DFT results

Formula	Symmetry	Case	Theory	net spin moment [μB per atom]
KMnCl₃ (potassium manganese trichloride)	Pm3̄m	-2% biaxial strain parallel to (111)	HSE06	0.00
CoCrRhSe₄	Cm	parallel (FM) spin order	PBEsol	0.39
rhodochrosite (manganous carbonate)	R3̄c	+2% uniaxial deformation along [0001], cell otherwise fixed	r2SCAN	0.00
VSn₄Se₁₀	P3̄m1	-	HSEsol	0.09
Nb₄Mo₃Co₂	P3̄m1	-	MS-PBEl	0.33
LiTmNiSn	F4̄3m	-	MS0	0.48
K2RuF6	P-3m1	-	PBEsol	0.22
D019 Fe3Ga	P63/mmc	-	r2SCAN	1.79
Rh2CoNiAl4	R-3m	on the lattice of Rh2CoPtAl4	HSE06	0.26
Cr2PdTe6	P-31m	at 4 GPa	HSE06	0.59
TiFeSb	P6₃mc	-	PBEsol	0.30
MnFe₆Ga₆	Immm	-	PBEsol	1.14